First-principles data

When Pb₂MgUO₆ in P2₁/c is calculated with r2SCAN meta-GGA, the electronic permittivity by r2SCAN is 5.63. When ZnBeGe2N4 in I-4 is calculated with r2SCAN meta-GGA, the electronic permittivity by r2SCAN is 5.27. When Mg₂OSe in Pmmn is calculated with r2SCAN meta-GGA, the electronic permittivity by r2SCAN is 4.68. We ran r2SCAN meta-GGA on Li₇TaO₆ in R3 and found that its electronic permittivity by r2SCAN is 3.23. When Ag2CdSiS4 in Pc is calculated with r2SCAN meta-GGA, the electronic permittivity by r2SCAN is 5.77. We ran r2SCAN meta-GGA on CaZn₄O₅ in P3m1 and found that its electronic permittivity by r2SCAN is 4.11. When SrSc₂F₈ in C2/m is calculated with r2SCAN meta-GGA, the electronic permittivity by r2SCAN is 2.63. We ran r2SCAN meta-GGA on wittichenite-type Cu₃SbS₃ and found that its electronic permittivity by r2SCAN is 9.71.